Calculated properties

r2SCAN+U gives NiMgGe2O6 [C2/c] a specific heat capacity at constant volume c_V (T = 298 K) of 0.559 kJ/(kg K).
DFT (r2SCAN) gives the lanthanum indium oxide LaInO3 [P21/m] a specific heat capacity at constant volume c_V (T = 298 K) of 0.343 kJ/(kg K).
DFT (r2SCAN) predicts that the lithium hafnium fluoride Li2HfF6 [P-31m] has a specific heat capacity at constant volume c_V (T = 298 K) of 0.605 kJ/(kg K).
DFT (r2SCAN) gives BaSbAsO6 [P312] a specific heat capacity at constant volume c_V (T = 298 K) of 0.381 kJ/(kg K).
DFT (r2SCAN) predicts that Tl2Mg(SeO4)2·6H2O [P21/c] has a specific heat capacity at constant volume c_V (T = 298 K) of 0.533 kJ/(kg K).
DFT (r2SCAN) predicts that the zinc gallium aluminum selenide Zn3GaAlSe6 [R3] has a specific heat capacity at constant volume c_V (T = 298 K) of 0.335 kJ/(kg K).
DFT (r2SCAN) predicts that CaPF7 [P-1] has a specific heat capacity at constant volume c_V (T = 298 K) of 0.807 kJ/(kg K).
DFT (r2SCAN) predicts that the lanthanum magnesium platinum oxide La2MgPtO6 [R-3] has a specific heat capacity at constant volume c_V (T = 298 K) of 0.333 kJ/(kg K).
DFT (r2SCAN) predicts that CsSbO2 [C2/c] has a specific heat capacity at constant volume c_V (T = 298 K) of 0.296 kJ/(kg K).
DFT (r2SCAN) gives the calcium cadmium phosphide Ca2CdP2 [Cmc21] a specific heat capacity at constant volume c_V (T = 298 K) of 0.456 kJ/(kg K).
DFT (r2SCAN) gives SrCaGe [Pnma] a specific heat capacity at constant volume c_V (T = 298 K) of 0.361 kJ/(kg K).
r2SCAN+U predicts that Fe2Se3O12 [R-3] has a specific heat capacity at constant volume c_V (T = 298 K) of 0.567 kJ/(kg K).
r2SCAN+rVV10 gives HAsTeO5 [P21/c] a specific heat capacity at constant volume c_V (T = 298 K) of 0.469 kJ/(kg K).
DFT (r2SCAN) predicts that InCuSiS4 [I-4] has a specific heat capacity at constant volume c_V (T = 298 K) of 0.454 kJ/(kg K).
r2SCAN+U predicts that wurtzite MnO [P63mc] has a specific heat capacity at constant volume c_V (T = 298 K) of 0.578 kJ/(kg K).
r2SCAN+rVV10 gives γ-PdCl2 a specific heat capacity at constant volume c_V (T = 298 K) of 0.385 kJ/(kg K).
DFT (r2SCAN) gives Ti4Pb2O9F2 [C2/m] a specific heat capacity at constant volume c_V (T = 298 K) of 0.426 kJ/(kg K).
DFT (r2SCAN) gives the barium tin oxide Ba4Sn3O10 [I4/mmm] a specific heat capacity at constant volume c_V (T = 298 K) of 0.333 kJ/(kg K).
r2SCAN+rVV10 gives the potassium bismuth selenide KBiSe2 [R-3m] a specific heat capacity at constant volume c_V (T = 298 K) of 0.240 kJ/(kg K).
DFT (r2SCAN) predicts that the potassium calcium vanadium oxide KCaVO4 [Cmcm] has a specific heat capacity at constant volume c_V (T = 298 K) of 0.699 kJ/(kg K).
r2SCAN+rVV10 gives AlSiAsS [P3m1] a specific heat capacity at constant volume c_V (T = 298 K) of 0.524 kJ/(kg K).
DFT (r2SCAN) predicts that InAsO4·H2O [P-1] has a specific heat capacity at constant volume c_V (T = 298 K) of 0.524 kJ/(kg K).
r2SCAN+U gives MgNiSnO4 [Imma] a specific heat capacity at constant volume c_V (T = 298 K) of 0.496 kJ/(kg K).
DFT (r2SCAN) gives InAl2P3 [Cc] a specific heat capacity at constant volume c_V (T = 298 K) of 0.485 kJ/(kg K).